{"formula": "Sb_3/F-TiN(111) (full F layer on the next N sites)", "case": "lowest form found, unreacted with the surface", "xc": "r2SCAN+rVV10", "remark": "this method missed its lab check; rests on an intact structure that is metastable against reacting with the surface; an idealized termination", "energy released per atom when isolated adatoms aggregate into the cluster (positive if exothermic) [eV]": 1.72, "energy to remove one atom from the cluster as an isolated adatom [eV]": 2.36}
{"formula": "a 3-atom Al cluster on Si(111), with one H on each top Si atom", "case": "lowest form found, unreacted with the surface", "xc": "r2SCAN+rVV10", "remark": "this method missed its lab check; the intact adatom is only metastable; rests on an intact structure that is metastable against reacting with the surface", "energy released per atom when isolated adatoms aggregate into the cluster (positive if exothermic) [eV]": 0.75, "energy to remove one atom from the cluster as an isolated adatom [eV]": 1.24}